DFT results

an extra La atom in hydrogenated amorphous silicon carbide (SiC:H) with 42% H (Fermi level at mid-gap) was studied in DFT-r2SCAN (remark: not checked against measurements; the glass is a bond-switching model), where its preferred charge state equals 1 e.
Within HSE06 on r²SCAN geometries, In_Ga at a c-type screw threading dislocation in gallium(III) nitride (GaN) (space group #186) (Burgers vector [0001], line along [0001], lowest core structure found, one defect per 10.4 Å of line) (remark: not checked against measurements) is found to have an equilibrium charge state q at the dislocation core for E_F = E_VBM + E_g/2 of 0.00 e and an equilibrium charge state q in the bulk for E_F = E_VBM + E_g/2 of 0.00 e.
C_As at the As core of the 30° Shockley partial dislocation in gallium(III) arsenide (GaAs) (space group #216) (Burgers vector 1/6⟨112⟩, line along ⟨110⟩, glide plane (111), core structure: glide set, with its core atoms paired along the line, one defect per 16.0 Å of line) was studied in HSE06 on r²SCAN geometries (remark: not checked against measurements), where its equilibrium charge state q at the dislocation core for E_F = E_VBM + E_g/2 equals -1 e and its equilibrium charge state q in the bulk for E_F = E_VBM + E_g/2 equals -1 e.
Within DFT-r2SCAN, one excess Ni atom in hydrogenated a-SiN at 20 at.% H (Fermi level at mid-gap) (remark: not checked against measurements; the glass is a bond-switching model) is found to have a preferred charge state of 0.00 e.
Within DD-PBE0 on r²SCAN geometries, interstitially incorporated Cu in amorphous HfAl2O5 (Fermi level at mid-gap) (remark: not checked against measurements; a learned potential made the glass) is found to have a preferred charge state of 1 e.
Within DD-PBE0 on r²SCAN geometries, an interstitial Mg atom in phosphosilicate glass with P/Si ratio 1/8 (Fermi level at mid-gap) (remark: not checked against measurements; the glass is a bond-switching model; no lower charge was tried) is found to have a preferred charge state of 2 e.
Within HSE06 on r²SCAN geometries, interstitially incorporated Zn in amorphous MgAl2O4 (Fermi level at mid-gap) (remark: not checked against measurements; a learned potential made the glass) is found to have a preferred charge state of 2 e.
Within HSE06 on r²SCAN geometries, N on Si's site at the Frank partial of interstitial type in Si (space group Fd-3m) (Burgers vector 1/3⟨111⟩, line along ⟨110⟩, fault plane (111), core structure: 5/7 ring, with every atom fourfold, one defect per 15.4 Å of line) (remark: not checked against measurements) is found to have an equilibrium charge state q at the dislocation core for E_F = E_VBM + E_g/2 of 0.00 e, an equilibrium charge state q in the bulk for E_F = E_VBM + E_g/2 of 0.00 e, a (+1/0) transition level above the bulk valence band maximum for the defect at the dislocation core of 0.26 eV, a charge transition level ε(+1/0) in the bulk, relative to the VBM of 0.45 eV and a charge transition level ε(0/-1) in the bulk, relative to the VBM of 0.94 eV.